Computed values

Compound & System & Functional & Remark & Adsorption energy (negative if bound) [eV] \\
\hline
RuO$_{4}$ on the silanol-free α-quartz SiO$_{2}$(0001) surface terminated by Si–O–Si bridges & associative (non-dissociative) adsorption at 0.70 nm⁻² & r2SCAN+rVV10 & not checked against measurements & -0.35 \\